{"formula": "Li4Ca18Ni5Pd9N9", "sg": "Pmmm", "xc": "r²SCAN", "magnetic moment per atom [μ_B/atom]": 0.0}
{"formula": "bismuth scandium fluoride (BiSc2F3)", "sg": "P6_3/mmc", "xc": "r2SCAN+rVV10", "magnetic moment per atom [μ_B/atom]": 0.0}
{"formula": "strontium titanium oxide (SrTiO)", "sg": "P4/nmm", "xc": "r²SCAN", "magnetic moment per atom [μ_B/atom]": 0.0}
{"formula": "silver scandium iridium oxide (AgScIr2O6)", "sg": "C2/m", "xc": "r²SCAN", "remark": "the magnetic order is undecided", "magnetic moment per atom [μ_B/atom]": 0.0}
{"formula": "Ge2MoS7", "sg": "P2", "xc": "r2SCAN+rVV10", "magnetic moment per atom [μ_B/atom]": 0.0}
{"formula": "NiPd2 intermetallic", "sg": "Pnma", "xc": "r²SCAN", "magnetic moment per atom [μ_B/atom]": 0.5}
{"formula": "cobalt beryllium silicide (CoBe2Si)", "sg": "I-4m2", "xc": "r²SCAN", "magnetic moment per atom [μ_B/atom]": 0.0}
{"formula": "TlInSiF6", "sg": "Fm-3m", "xc": "r2SCAN+rVV10", "magnetic moment per atom [μ_B/atom]": 0.0}
{"formula": "LaAu3Al4", "sg": "P4/mmm", "xc": "r²SCAN", "magnetic moment per atom [μ_B/atom]": 0.0}
{"formula": "GdSI", "sg": "Pmmn", "xc": "r2SCAN+rVV10", "magnetic moment per atom [μ_B/atom]": 0.0}
{"formula": "bismuth gold selenide (BiAuSe2)", "sg": "C2/m", "xc": "r2SCAN+rVV10", "magnetic moment per atom [μ_B/atom]": 0.0}
{"formula": "Cr2NiIr3 intermetallic", "sg": "P-62m", "xc": "r²SCAN", "magnetic moment per atom [μ_B/atom]": 0.0}
{"formula": "NiInGe", "sg": "P4/nmm", "xc": "r²SCAN", "magnetic moment per atom [μ_B/atom]": 0.0}
{"formula": "zinc manganese vanadium nitride (Zn3MnVN4)", "sg": "C2", "xc": "r²SCAN", "remark": "the magnetic order is undecided", "magnetic moment per atom [μ_B/atom]": 0.0}
{"formula": "Sr6(O2)7", "sg": "C2/m", "xc": "r²SCAN", "magnetic moment per atom [μ_B/atom]": 0.0}
{"formula": "Ca3TbAlTi3O12", "sg": "Pc", "xc": "B3LYP", "remark": "4f moments left out", "magnetic moment per atom [μ_B/atom]": 0.0}
{"formula": "AlO(NO3)", "sg": "Cmme", "xc": "r2SCAN+rVV10", "magnetic moment per atom [μ_B/atom]": 0.0}
{"formula": "yttrium copper oxide (YCu6O8)", "sg": "Fm-3m", "xc": "r2SCAN+U", "magnetic moment per atom [μ_B/atom]": 0.1}
{"formula": "MgB50C2", "sg": "P-42m", "xc": "r²SCAN", "magnetic moment per atom [μ_B/atom]": 0.0}
{"formula": "Zn2MoSiN4", "sg": "R3m", "xc": "r²SCAN", "magnetic moment per atom [μ_B/atom]": 0.0}
{"formula": "Fe6Ge2B", "sg": "P-62m", "xc": "r²SCAN", "magnetic moment per atom [μ_B/atom]": 1.5}
{"formula": "Ru2Pd3Sb5", "sg": "Pmn21", "xc": "r2SCAN+rVV10", "magnetic moment per atom [μ_B/atom]": 0.0}
{"formula": "magnesium arsenide (Mg3As2)", "sg": "P6_3/mmc", "xc": "r2SCAN+rVV10", "magnetic moment per atom [μ_B/atom]": 0.0}
{"formula": "MgAlBO4", "sg": "Pnma", "xc": "r2SCAN+rVV10", "magnetic moment per atom [μ_B/atom]": 0.0}
{"formula": "neodymium indium vanadium nitride (NdInVN3)", "sg": "P2_1/c", "xc": "r²SCAN", "remark": "4f moments left out", "magnetic moment per atom [μ_B/atom]": 0.0}
{"formula": "lanthanum vanadium fluoride (LaVF7)", "sg": "Pmmn", "xc": "r2SCAN+U+rVV10", "magnetic moment per atom [μ_B/atom]": 0.0}
{"formula": "lanthanum chromium vanadium oxide (LaCr7V6O18)", "sg": "R3", "xc": "HSE06", "magnetic moment per atom [μ_B/atom]": 0.1}
{"formula": "molybdenum telluride (MoTe)", "sg": "C2/m", "xc": "r²SCAN", "magnetic moment per atom [μ_B/atom]": 0.0}
{"formula": "NaEuNb2O6", "sg": "Fm-3m", "xc": "r²SCAN", "remark": "the magnetic order is undecided", "magnetic moment per atom [μ_B/atom]": 0.7}
{"formula": "beryllium tungsten molybdenum nitride (BeWMoN4)", "sg": "R3m", "xc": "r²SCAN", "magnetic moment per atom [μ_B/atom]": 0.0}
{"formula": "thorium manganese aluminum germanide (ThMn2AlGe)", "sg": "I4mm", "xc": "r²SCAN", "magnetic moment per atom [μ_B/atom]": 0.0}
{"formula": "AlPSe2S2", "sg": "P222", "xc": "r2SCAN+rVV10", "magnetic moment per atom [μ_B/atom]": 0.0}